Simulation summary

Ir$_3$Ta in R$\bar{3}$m | DFT-LDA | density of states within about 0.4 eV of the Fermi level: 0.422 states/eV per atom
Rh$_3$Ti$_2$Mg in P4/mmm, neutral Ti-on-Rh antisite (next to 4 Mg, 6 Rh and 4 Ti), 24-atom supercell | r2SCAN meta-GGA | density of states within about 0.4 eV of the Fermi level: 0.756 states/eV per atom
CuSrP in P6$_3$/mmc | r2SCAN meta-GGA | density of states within about 0.4 eV of the Fermi level: 0.117 states/eV per atom
RuCoPbO6 in P312, neutral He interstitial, 27-atom cell | GGA-PBEsol | density of states within about 0.4 eV of the Fermi level: 0.519 states/eV per atom | spin polarisation near the Fermi level: 11.90 % | net spin moment of the cell: 2.934 μB | largest spin moment on one atom: 0.512 μB
Ni$_2$Hf$_2$Si$_3$ in P2$_1$/m, neutral vacancy on the Si sublattice (6-fold site), 28-atom supercell | r2SCAN meta-GGA | density of states within about 0.4 eV of the Fermi level: 0.416 states/eV per atom
La$_6$GeP$_2$Te$_3$ in P$\bar{1}$, neutral vacancy on the Te sublattice (site 1 of 2), 36-atom supercell | HSE06 hybrid DFT | density of states within about 0.4 eV of the Fermi level: 0.385 states/eV per atom
NiMgSi in P4/nmm, Cu replacing Ni, 1 in every 8 substituted | DFT-LDA | density of states within about 0.4 eV of the Fermi level: 0.475 states/eV per atom
Ca2Zn3Ga4Sn in P-4m2, neutral Ga vacancy (site 2 of 3), 30-atom cell | r²SCAN+SOC | density of states within about 0.4 eV of the Fermi level: 0.268 states/eV per atom
IrNb$_2$Ta in P4$_2$/mmc, neutral vacancy on the Ta sublattice, 32-atom supercell | GGA-PBEsol | density of states within about 0.4 eV of the Fermi level: 0.746 states/eV per atom
Sc10TaGe5 in Amm2, far pair | DFT-LDA | density of states within about 0.4 eV of the Fermi level: 0.845 states/eV per atom
Ru$_7$ZnSi$_8$ in Cmmm, middle impurity pair | GGA-PBEsol | density of states within about 0.4 eV of the Fermi level: 0.254 states/eV per atom | interaction energy of the pair (negative for attraction): -0.117 eV
GaZnRh$_4$Sc$_2$ in P4/mmm | r2SCAN meta-GGA | density of states within about 0.4 eV of the Fermi level: 0.300 states/eV per atom
Ca4SnP in P4/mmm, neutral Ca-on-Sn antisite, 24-atom cell | HSE06 hybrid DFT | density of states within about 0.4 eV of the Fermi level: 0.464 states/eV per atom
NiCo3 in Pm-3m | PBEsol+SOC | density of states within about 0.4 eV of the Fermi level: 1.103 states/eV per atom | largest spin moment on one atom: 1.660 μB | largest orbital moment on one atom, in size: 0.075 μB
Ga$_2$PtRh$_4$Fe in P4/mmm | GGA-PBEsol | density of states within about 0.4 eV of the Fermi level: 0.837 states/eV per atom | spin polarisation near the Fermi level: 11.38 % | largest spin moment on one atom: 3.013 μB
MoLa$_2$MgO$_6$ in R$\bar{3}$, neutral vacancy on the La sublattice, 30-atom supercell | DFT-LDA | density of states within about 0.4 eV of the Fermi level: 0.542 states/eV per atom | net spin moment of the cell: 0.000 μB | largest spin moment on one atom: 0.000 μB